DFT results

When OsFeSr2O6 (Fm-3m) is calculated with r2SCAN+U, the mean Bader basin volume (Sr) is 15.8 Å³, the mean Bader basin volume (Fe) is 7.2 Å³, the mean Bader basin volume (Os) is 10.2 Å³ and the mean Bader basin volume (O) is 12.2 Å³.
We ran DFT (r2SCAN) on Fe2SiP (Pmc21) and found that its mean Bader basin volume (Fe) is 10.5 Å³, its mean Bader basin volume (Si) is 11.5 Å³ and its mean Bader basin volume (P) is 14.1 Å³.
We ran r2SCAN+U on FeMg2AsO6 (R3) and found that its mean Bader basin volume (Mg) is 4.6 Å³, its mean Bader basin volume (Fe) is 7.8 Å³, its mean Bader basin volume (As) is 6.0 Å³ and its mean Bader basin volume (O) is 12.5 Å³.
We ran r2SCAN+rVV10 on SiTe2 (P21/c) and found that its mean Bader basin volume (Si) is 16.2 Å³ and its mean Bader basin volume (Te) is 41.0 Å³.
We ran DFT (r2SCAN) on Al6Ag5 (C2/m) and found that its mean Bader basin volume (Ag) is 19.2 Å³ and its mean Bader basin volume (Al) is 14.1 Å³.
When Al5Cr2Hf (I4/mmm) is calculated with DFT (r2SCAN), the mean Bader basin volume (Hf) is 17.1 Å³, the mean Bader basin volume (Cr) is 15.4 Å³ and the mean Bader basin volume (Al) is 15.5 Å³.
When Ni2CoHf (P4/mmm) is calculated with DFT (r2SCAN), the mean Bader basin volume (Hf) is 11.9 Å³, the mean Bader basin volume (Co) is 12.7 Å³ and the mean Bader basin volume (Ni) is 12.8 Å³.
When Rb2NaLiSe2 (Ibam) is calculated with r2SCAN+rVV10, the mean Bader basin volume (Rb) is 30.0 Å³, the mean Bader basin volume (Na) is 9.6 Å³, the mean Bader basin volume (Li) is 4.0 Å³ and the mean Bader basin volume (Se) is 47.6 Å³.
When AgNTe2 (Cmmm) is calculated with r2SCAN+rVV10, the mean Bader basin volume (Ag) is 19.6 Å³, the mean Bader basin volume (N) is 18.9 Å³ and the mean Bader basin volume (Te) is 36.8 Å³.
When Ta5Ru6Sb (Immm) is calculated with DFT (r2SCAN), the mean Bader basin volume (Ta) is 13.6 Å³, the mean Bader basin volume (Ru) is 17.6 Å³ and the mean Bader basin volume (Sb) is 16.3 Å³.
We ran DFT (r2SCAN) on Zr3Co3Ge3H2 (P-62m) and found that its mean Bader basin volume (Zr) is 13.0 Å³, its mean Bader basin volume (Co) is 13.5 Å³, its mean Bader basin volume (Ge) is 17.8 Å³ and its mean Bader basin volume (H) is 4.3 Å³.
When HoNaS2 (R-3m) is calculated with DFT (r2SCAN), the mean Bader basin volume (Na) is 9.3 Å³, the mean Bader basin volume (Ho) is 15.1 Å³ and the mean Bader basin volume (S) is 32.5 Å³.